Calculations on ScTaO4 (C2/c) with HSE06 yield a calculated band gap Eg of 5.39 eV.
With HISS, we obtain for ordered AlP0.6Sb0.4 (R3m) a calculated band gap Eg of 1.19 eV.
With HSEsol, we obtain for Sr2ZnPAs (Cmc21) a calculated band gap Eg of 1.24 eV.
With HSE06, we obtain for Sr3Ti2ZrO9 (P-3m1) a calculated band gap Eg of 3.75 eV.
Calculations on Ta4NiIr7 (C2/m) (under biaxial strain of -1% in the (001) plane) with optB86b-vdW yield a calculated band gap Eg of 0.00 eV.
Calculations on AgCuCdSiTe4 (I-4) with CAM-B3LYP+SOC yield a calculated band gap Eg of 3.25 eV.
With MS-B86bl, we obtain for Ga3AlN2P2 (R3m) a calculated band gap Eg of 0.00 eV.
Calculations on AgCuHgGeSe4 (I-4) (+1% (100) biaxial strain, out-of-plane dimension fixed) with HSE06 yield a calculated band gap Eg of 0.37 eV.
With mBEEF, we obtain for Ta4ZrNbW2Co4 (Amm2) a calculated band gap Eg of 0.00 eV.
With HSEsol, we obtain for vanadium disilicide (VSi2) (Cmcm) a calculated band gap Eg of 0.00 eV. In experiments on VSi2 (P6222), the band gap is 0 eV (a metal, no gap).
With HSEsol, we obtain for BaPtAl2 (R3m) a calculated band gap Eg of 0.00 eV.
With WC, we obtain for La2PtCu3 (Pmm2) a calculated band gap Eg of 0.00 eV.